Computed values

- Cu2ZnSnS4 (I-4), +2.4% biaxial strain in the (001) plane: DFT-PBEsol energy relative to the unstrained cell 5.752 meV/atom, mean in-plane stress, positive in tension 1.943 GPa
- ordered Sn0.375Si0.625 (R3m), under 4 GPa: HSEsol calculated band gap 0.61 eV
- ordered Sc0.5Al0.5N (R-3m), +3% (0001) biaxial strain, out-of-plane dimension fixed: DFT-PBEsol energy relative to the unstrained cell 30.03 meV/atom, mean in-plane stress, positive in tension 15.73 GPa
- CdY2SiO6 (R-3): DFT (r2SCAN) (remark: doubtful) hole mass (harmonic mean over directions) 2.154 m_e
- CuAsSe (P-3m1): DFT (LDA) lowest optical phonon at the zone centre (negative if imaginary) 48.88 cm⁻¹
- cubic Rb2SiF6 (Fm-3m): DFT (r2SCAN) volume 16.4 Å³ per atom
- BaYAgTe3 (Cmcm): DFT (r2SCAN) formation energy -1.50 eV per atom
- InGaB2N4 (I-42m): DFT-PBEsol electron effective mass 0.28 electron masses